First-principles data

Pt in Fm-3m | r²SCAN+rVV10 | density of states within about 0.2 eV of the Fermi level: 1.736 states/eV per atom | mean Fermi velocity: 4.321 10⁵ m/s | shear modulus (Hill average): 56.62 GPa | Young's modulus (Hill average): 159.2 GPa | elastic constant C11: 344.6 GPa | elastic constant C12: 252.7 GPa [observed: shear modulus = 64 GPa (approximate, sample dependent), Young's modulus = 173 GPa (fcc), C11 = 347 GPa (fcc), C12 = 250.7 GPa (single crystal, 300 K)]
WVN2 in Pmm2, -1.6% [001] uniaxial strain | PBE+rVV10L | density of states within about 0.2 eV of the Fermi level: 0.474 states/eV per atom | mean Fermi velocity: 3.956 10⁵ m/s | energy relative to the unstrained cell: 4.557 meV/atom | uniaxial stress, positive in tension: -9.703 GPa
NiPd in R-3m | GGA-PBEsol | density of states within about 0.2 eV of the Fermi level: 1.594 states/eV per atom | mean Fermi velocity: 2.915 10⁵ m/s | spin polarisation near the Fermi level: -76.22 % | largest spin moment on one atom: 0.803 μB
SnTiSe4, 2D sheet, strained -1.5% along both in-plane axes | GGA-PBEsol | density of states within about 0.2 eV of the Fermi level: 0.212 states/eV per atom